DFT results

According to HSE06, 1T-ZrSe2 has a calculated energy gap of 1.05 eV. As measured, it has a band gap of 1.2 eV.
According to HSE06, AcGaN [P4/nmm, no. 129] has a calculated energy gap of 0.00 eV.
According to HSE06, PbZrO4 [I41/a] has a calculated energy gap of 2.97 eV.
According to r2SCANh, Zn8Ti6GeOsN16 [P1] (no spin) has a calculated energy gap of 1.24 eV.
According to HSE06, GeSi7 [I2_13, no. 199] has a calculated energy gap of 1.11 eV.
According to HSE06, Ba2NbF8 [Pnma] has a calculated energy gap of 3.43 eV.
According to r2SCAN+rVV10, TiHSe [P-6m2] has a calculated energy gap of 0.00 eV.
At the r²SCAN level, BaIrZn3 [I4mm] shows a calculated energy gap of 0.00 eV.